DFT results

[HSE06] ZrHgS2 (No. 166), (11-20) surface, film thickness 5.4 Å: nearest-neighbor distance averaged over all atoms = 2.701 Å, separation of the film's two opposite outermost atomic planes = 3.899 Å, closest atom–atom distance = 2.384 Å
[r2SCAN] GaSb (R-3m), (10-11) surface, 11.1 Å film: DOS near E_F (about ±0.2 eV) = 0.406 states/eV per atom
[HSE06] Ga6NPAs4 (No. 8), neutral vacant As site (site 2 of 4), 36-atom cell, μ_i = μ_i(pure element) (remark: doubtful: it includes the strain energy of another functional's geometry): E_form = 2.78 eV
[PBEsol] PbBiO2F (P21/m), (001) surface, 14.4 Å film: EA = 2.31 eV
[TM] Sr8Ag (No. 139), (100) surface, film thickness 6.8 Å: workfunction = 2.73 eV
[HSE06] ScIrCoSn (No. 216), (110) surface, film thickness 4.4 Å (remark: doubtful): DOS near E_F (about ±0.2 eV) = 0.276 states/eV per atom
[PBEsol] alpha-FeSi2, Be dopant on a Fe site, substitution level 1/8: energy of substitution = 2.23 eV
[r2SCAN+rVV10] InMnVF6 (No. 149), neutral Mn self-interstitial, 27 atoms per supercell: total spin moment m_s of the cell = 28 μ_B, maximum local spin moment = 4.502 μ_B
[N12-SX] BaSrSi (No. 216), (110) surface, film thickness 5.5 Å: IP = 2.33 eV
[HSE06] RhAsTe (No. 198), (001) surface, film thickness 6.2 Å: IP = 5.17 eV
[r2SCAN] roterbärite (CuPdBiSe3), (001) surface, film thickness 13.3 Å: calculated E_g = 0.65 eV
[MACE-MPA-0 (machine-learned potential)] scrutinyite-type SnO2, Cu dopant on a Sn site, substitution level 1/16: energy of substitution = 5.02 eV